[DFT-r2SCAN] Si2BGe [C2/m]: ⟨vF⟩ = 8.963 10⁵ m/s
[MACE-MPA-0 (machine-learned potential)] TaNbRu2Co4 [Pmm2]: B0 = 246 GPa
[DFT-PBEsol] Cu2HgSiSe4 [I-42m]: VRH shear modulus G = 25.07 GPa, modulus of elasticity (Hill average) = 67.14 GPa, elastic stiffness c11 = 92.25 GPa, elastic stiffness c12 = 60.03 GPa, elastic stiffness c13 = 59.17 GPa, elastic stiffness c33 = 84.83 GPa
[SCAN] Ca3SiN3 [R-3] (remark: doubtful: it includes the strain energy of another functional's geometry): heat of formation = -1.3 eV per atom
[DFT-HSE06] Ca2NiN2 [I4/mmm]: magnetization M = 0.0 μB/atom
[mBEEF] CsNaPo [P4/nmm]: volume = 44 A^3/atom
[DFT-r2SCAN] PbCdSn4S6 [P2/m], under 8 GPa: volume = 22 A^3/atom
[DFT-r2SCAN] IrCoNi2Al4 [Fmmm]: volume = 12 A^3/atom
[MACE-MPA-0 (machine-learned potential)] Co2Cu2GaSb [P-6m2]: volume = 13 A^3/atom
[DFT-HSE06] Ti3MoRu3Co [P4mm]: volume = 14 A^3/atom
[DFT-PBEsol] Pt7Ag [Fm-3m]: lowest optical phonon frequency at Γ (imaginary shown as negative) = 90.78 1/cm
[HSE06+D3] In4S4TeSe [Cm]: ρ_calc = 5.228 g cm⁻³, ⟨dNN⟩ = 2.544 Å, unit cell dimension a = 19.14 Å, b-axis length = 3.890 Å, unit cell dimension c = 6.795 Å, β (conventional cell) = 94.52 °
[HSE06+D3] C2Cl4N3P [Cmcm], under 0.5 GPa: unit cell dimension a = 7.105 Å, b-axis length = 12.78 Å, unit cell dimension c = 8.604 Å, ρ_calc = 2.030 g cm⁻³, ⟨dNN⟩ = 1.552 Å, shortest P–neighbor distance in the first coordination shell = 1.607 Å
[PET-MAD-S 1.6 (machine-learned potential)] ScHf3C2Te2 [P-6m2]: VRH shear modulus G = 99.03 GPa, modulus of elasticity (Hill average) = 236.4 GPa, frequency of the highest optical mode at Γ in the computed cell = 539.6 1/cm, energy relative to the ordered P3m1 structure = 0.796 meV per atom, polycrystalline Poisson's ratio ν (Hill average) = 0.194, longitudinal wave velocity of the polycrystalline aggregate = 5.066 km/s
[DFT (LDA)] In5GaSe6 [Cm]: reciprocal of the direction-averaged inverse hole effective mass = 0.125 m0
[HISS] Y3IrAl3SnGe [P-6], +1.5% uniaxial deformation along [11-20]: theoretical electronic band gap = 0.0 eV
[DFT-r2SCAN] SrCaMg2Ag4 [Pmm2], biaxial ε∥ = -1.2%, (010) plane: maximum first-shell bond length around calcium = 3.861 Å, perpendicular strain ε⊥ along the (010) normal = 1.235 %
[DFT-HSE06] K2CaCl4 [I4/mmm], cell parameters taken from K2CaBr4: theoretical minimum vertical band gap = 5.740 eV
[DD-RSH-CAM] C4H12Br4FeAs [F-43m]: maximum site-projected spin moment = 4.311 μ_B
[MACE-MPA-0 (machine-learned potential)] TiCo2Sn [P4/mmm], biaxial ε∥ = +1%, (001) plane: total energy per atom referenced to zero strain = 2.305 meV per atom, average in-plane stress (tensile positive) = 2.613 GPa
[PET-OMat-S (machine-learned potential)] Hf2Fe7 [C2/m], +2.25% shear, axes [100] and [010]: total energy per atom referenced to zero strain = 1.108 meV per atom, tangential stress = 1.196 GPa
[DFT-PBEsol] Hf3B2 [P4/mbm], cell parameters taken from Ta3B2: elastic stiffness c33 = 399.1 GPa, elastic stiffness c44 = 175.6 GPa, polycrystalline Poisson's ratio ν (Hill average) = 0.285, longitudinal wave velocity of the polycrystalline aggregate = 5.544 km/s, polycrystalline transverse sound velocity = 3.041 km/s, elastic-constant Debye temperature TD = 436.2 K
[DFT-r2SCAN] Ti3TaTl2C2 [P3m1]: volume = 15 A^3/atom
[DFT-r2SCAN] V4Mo3Ni [P4/mmm]: density of electronic states g(E) within roughly 0.2 eV on either side of the Fermi level = 0.817 states/eV per atom, spin polarisation of the electronic states near the Fermi level = 19.77 %, maximum site-projected spin moment = 0.723 μ_B
[DFT-r2SCAN] Rb2AgCrI6 [P-3m1]: heat of formation = -1.1 eV per atom
[TPSS] SrAg6As2 [P4/mmm], under 6 GPa: density of electronic states g(E) within roughly 0.2 eV on either side of the Fermi level = 0.343 states/eV per atom
[DD-PBE0] B3 beryllium selenide, biaxial ε∥ = -2%, (111) plane: theoretical electronic band gap = 3.4 eV [observed: unstrained BeSe (adamantine, F-43m): band gap = 4.3 eV (300 K)]
[DFT (LDA)] MgHgCdTe3 [P3m1]: volume = 34 A^3/atom
[MS-B86bl] ordered InAs0.8Sb0.2 [R-3m]: density of electronic states g(E) within roughly 0.2 eV on either side of the Fermi level = 0.540 states/eV per atom
[DFT-HSE06] PtSi4 [Ccce], under 5 GPa: density of electronic states g(E) within roughly 0.2 eV on either side of the Fermi level = 0.056 states/eV per atom
[DFT-HSE06] Fe2NiAlC [P4/mmm]: theoretical electronic band gap = 0.0 eV
[DFT-r2SCAN] InAl5PSb5 [P3m1], cell parameters taken from InGa5PSb5: elastic stiffness c33 = 120.2 GPa, elastic stiffness c44 = 28.09 GPa, polycrystalline Poisson's ratio ν (Hill average) = 0.278, longitudinal wave velocity of the polycrystalline aggregate = 4.854 km/s, polycrystalline transverse sound velocity = 2.692 km/s, elastic-constant Debye temperature TD = 292.5 K